{"formula": "bare Co(0001) slab", "case": "surface Co atom (bonded to H and 9 Co, and to N of the adsorbate; 0.2 Å above the adsorbate-free surface's top heavy atom) beside the adsorbed product of the step NMe2* → MeN=CH2* + H* (earlier: NMe2 is adsorbed alone), θ = 1.19 nm⁻²", "xc": "r2SCAN+rVV10", "remark": "the product may have lower forms", "Co–H bond length [Å]": 1.76, "minimum Co–Co bond length [Å]": 2.42, "longest Co–Co bond [Å]": 2.63, "Co–N bond length to the adsorbate [Å]": 2.01}